Simulation summary

Calculations on interstitial O in hexagonal La2O3 (P-3m1) (charge +1, spin 1/2, about Ci symmetry, nucleus: La with 7 O at 2.29 to 2.73 Å, 2.58 Å from the atom with the most spin, mean of 2 alike) with hybrid DFT (HSE06) (remark: this charge is never the stable one; the isotropic part lacks core polarization) yield an isotropic ¹³⁹La hyperfine coupling a of -6.89 MHz and an axial ¹³⁹La hyperfine coupling b (A∥ = a + 2b) of 1.82 MHz.